Computed values

1. InGaZnO₄ in the amorphous state, O atom (bonded to 3 Ga; 3.76 Å from the defect) at an O vacancy holding one H (charge -1; as H on metal; the missing O was bonded to 3 In and 1 Ga; nearest metals Ga at 2.0 Å, Ga at 2.2 Å, In at 2.3 Å, In at 2.3 Å and In at 2.9 Å): HSE06 on r2SCAN geometries (remark: such values missed their lab check; a learned potential made the glass; metals trap two of the electrons, and in HSE06 such forms are almost never as stable as charge +1; includes a lasting rearrangement of the glass) quadrupole coupling C_Q of ¹⁷O 6.07 MHz